Within HSE, manganese at the gallium position complexed with boron at the gallium position in GaN (lowest-energy structure taken separately for each charge) (remark: not checked against measurements) is found to have a thermodynamic transition level ε(+1/0) relative to the valence band maximum at a hydrostatic volumetric strain of -1.5% of 0.915 eV, a thermodynamic transition level ε(+1/0) relative to the valence band maximum at a hydrostatic volumetric strain of +1.5% of 0.858 eV, a Fermi level above E$_V$ at which the stable charge state changes between +1 and 0, with -2% biaxial strain in the (001) plane of 0.801 eV, a Fermi level above E$_V$ at which the stable charge state changes between +1 and 0, with +2% biaxial strain in the (001) plane of 0.753 eV, a defect level E(+1/0) − E$_v$ in the most stable orientation, uniaxially stressed along [100] to -1% strain of 0.844 eV and a defect level E(+1/0) − E$_v$ in the most stable orientation, uniaxially stressed along [100] to +1% strain of 0.860 eV.
Within HSE, iridium at an interstitial site in alpha-Al$_2$O$_3$ (lowest-energy structure taken separately for each charge) (remark: the same atoms are lower as another defect; the supercell may bias an open shell's anisotropy; not checked against measurements) is found to have a thermodynamic transition level ε(+3/+2) relative to the valence band maximum at a hydrostatic volumetric strain of -1.5% of 4.220 eV, a thermodynamic transition level ε(+3/+2) relative to the valence band maximum at a hydrostatic volumetric strain of +1.5% of 4.260 eV, a Fermi level above E$_V$ at which the stable charge state changes between +3 and +2, with -2% biaxial strain in the (001) plane of 4.423 eV, a Fermi level above E$_V$ at which the stable charge state changes between +3 and +2, with +2% biaxial strain in the (001) plane of 3.868 eV, a defect level E(+3/+2) − E$_v$ in the most stable orientation, uniaxially stressed along [100] to -1% strain of 4.250 eV and a defect level E(+3/+2) − E$_v$ in the most stable orientation, uniaxially stressed along [100] to +1% strain of 4.146 eV.